Computed values

Compound  Space group  Theory  Result
Mg₃MnS₄  P4̄3m, No. 215  DFT (r2SCAN)  mean net atomic charge of Mg from Bader analysis 1.68 e; mean net atomic charge of Mn from Bader analysis 1.23 e; mean net atomic charge of S from Bader analysis -1.57 e
Pa7Tl  Fm-3m  DFT (r2SCAN)  mean net atomic charge of Pa from Bader analysis 0.16 e; mean net atomic charge of Tl from Bader analysis -1.09 e
ScCo₂Al  Fm3̄m, No. 225  DFT (r2SCAN)  mean net atomic charge of Sc from Bader analysis 1.45 e; mean net atomic charge of Co from Bader analysis -1.43 e; mean net atomic charge of Al from Bader analysis 1.41 e
CaNF  C2/m, No. 12  DFT (r2SCAN)  mean net atomic charge of Ca from Bader analysis 1.61 e; mean net atomic charge of N from Bader analysis -0.75 e; mean net atomic charge of F from Bader analysis -0.86 e
Mg2Zr  I4/mmm  DFT (r2SCAN)  mean net atomic charge of Mg from Bader analysis 0.88 e; mean net atomic charge of Zr from Bader analysis -1.76 e
Sc₂BiO  P4/nmm, No. 129  DFT (r2SCAN)  mean net atomic charge of Sc from Bader analysis 1.62 e; mean net atomic charge of Bi from Bader analysis -1.73 e; mean net atomic charge of O from Bader analysis -1.52 e
CsK2LaCl6  R3  r2SCAN+rVV10  mean net atomic charge of Cs from Bader analysis 0.88 e; mean net atomic charge of K from Bader analysis 0.86 e; mean net atomic charge of La from Bader analysis 2.12 e; mean net atomic charge of Cl from Bader analysis -0.79 e
MgRhGa₄  Pmma, No. 51  DFT (r2SCAN)  mean net atomic charge of Mg from Bader analysis 1.57 e; mean net atomic charge of Rh from Bader analysis -1.30 e; mean net atomic charge of Ga from Bader analysis -0.07 e
Pt₄Cu₄Au₅  I4/m, No. 87  DFT (r2SCAN)  mean net atomic charge of Pt from Bader analysis -0.22 e; mean net atomic charge of Cu from Bader analysis 0.42 e; mean net atomic charge of Au from Bader analysis -0.16 e
Rb₃Tl₃PuBr₈  R3̄m, No. 166  r2SCAN+U  mean net atomic charge of Rb from Bader analysis 0.85 e; mean net atomic charge of Tl from Bader analysis 0.69 e; mean net atomic charge of Pu from Bader analysis 1.51 e; mean net atomic charge of Br from Bader analysis -0.77 e
KAc₅S₈  I4̄, No. 82  r2SCAN+rVV10  mean net atomic charge of K from Bader analysis 0.79 e; mean net atomic charge of Ac from Bader analysis 2.05 e; mean net atomic charge of S from Bader analysis -1.38 e
CsBr3  Pnma  r2SCAN+rVV10  mean net atomic charge of Cs from Bader analysis 0.85 e; mean net atomic charge of Br from Bader analysis -0.28 e
C₁₆H₁₀Cl₄O₆Zn  P1̄, No. 2  r2SCAN+rVV10  mean net atomic charge of Zn from Bader analysis 1.40 e; mean net atomic charge of H from Bader analysis 0.09 e; mean net atomic charge of C from Bader analysis 0.37 e; mean net atomic charge of O from Bader analysis -1.23 e; mean net atomic charge of Cl from Bader analysis -0.23 e
Y₈Bi₃AsTe₄  R3̄m, No. 166  r2SCAN+rVV10  mean net atomic charge of Y from Bader analysis 1.69 e; mean net atomic charge of Bi from Bader analysis -1.78 e; mean net atomic charge of As from Bader analysis -2.06 e; mean net atomic charge of Te from Bader analysis -1.52 e
Mg2Al3  R-3m  DFT (r2SCAN)  mean net atomic charge of Al from Bader analysis -0.64 e
YAu₂Si₂  I4/mmm, No. 139  DFT (r2SCAN)  mean net atomic charge of Y from Bader analysis 1.77 e; mean net atomic charge of Au from Bader analysis -0.96 e; mean net atomic charge of Si from Bader analysis 0.08 e